Calculated properties

formula & symmetry & case & functional & calculated energy band gap [eV] \\
\hline
ZnPt₂In & #25 & +1% biaxial strain in the (010) plane & LDA (VWN) & 0.00 \\
Au₅Ag & #65 & - & BEEF-vdW & 0.00 \\